First-principles data

* Pr3Si2O7Cl3 (P21): r2SCAN Kurtz–Perry effective second-harmonic generation coefficient dKP 1.18 pm/V, maximum second-order NLO coefficient d for co-polarized fundamental and SH waves 2.05 pm/V, nonlinear optical Miller delta δM 0.066 pm/V